{"formula": "Hf2V2GeSi", "sg": "P4mm", "case": "neutral Si-on-Ge antisite, 24-atom cell, from the pure elements", "xc": "DFT (LDA)", "remark": "doubtful: it includes the strain energy of another functional's geometry", "E_f [eV]": -0.25}
{"formula": "ordered TiSi0.875Ge0.125", "sg": "C2/m", "case": "H_i^{0}, 32-atom cell, from the pure elements", "xc": "DFT (r2SCAN)", "remark": "doubtful: it includes the strain energy of another functional's geometry", "E_f [eV]": 0.70}
{"formula": "ordered Si0.5Ge0.25Sn0.25", "sg": "R3m", "case": "Si_i^{0}, 28-atom cell, from the pure elements", "xc": "DFT (PBEsol)", "remark": "doubtful: it includes the strain energy of another functional's geometry", "E_f [eV]": 2.32}
{"formula": "HfSiC2", "sg": "P3m1", "case": "V_Si^{0} (site 2 of 3), 36-atom cell, from the pure elements", "xc": "DFT (PBEsol)", "E_f [eV]": 6.58}
{"formula": "Li3Ag", "sg": "Fm-3m", "case": "neutral Ag vacancy, 32-atom cell, Ag-rich", "xc": "DFT (LDA)", "E_f [eV]": 0.87}
{"formula": "IrPtSi2", "sg": "P21/m", "case": "V_Pt^{0}, 32-atom cell, from the pure elements", "xc": "DFT (PBE)", "E_f [eV]": 2.56}
{"formula": "ordered Zr0.2Ti0.8N", "sg": "C2/m", "case": "V_Ti^{0} (site 2 of 2), 30-atom cell, from the pure elements", "xc": "DFT (PBEsol)", "E_f [eV]": 3.50}
{"formula": "NiAl7", "sg": "P-1", "case": "V_Al^{0} (next to 11 Al and 1 Ni), 32-atom cell, Al-rich", "xc": "DFT (r2SCAN)", "E_f [eV]": 0.65}
{"formula": "cubic BaMoO3", "case": "V_Mo^{0}, 35-atom cell, from the pure elements", "xc": "DFT (PBEsol)", "E_f [eV]": 1.31}
{"formula": "AgCu3Ni2Sn2", "sg": "Pm", "case": "V_Sn^{0} (site 2 of 2), 32-atom cell, from the pure elements", "xc": "PET-OMat-S (machine-learned potential)", "E_f [eV]": 1.01}
{"formula": "ordered Sn0.5Si0.5O2", "sg": "P-421m", "case": "V_Si^{0}, 24-atom cell, from the pure elements", "xc": "DFT (LDA)", "remark": "doubtful: it includes the strain energy of another functional's geometry", "E_f [eV]": 14.14}
{"formula": "Sr3Al3Si2TaO14", "sg": "P321", "case": "V_O^{0} (next to 1 Al and 1 Ta), 46-atom cell, from the pure elements", "xc": "DFT (r2SCAN)", "E_f [eV]": 6.63}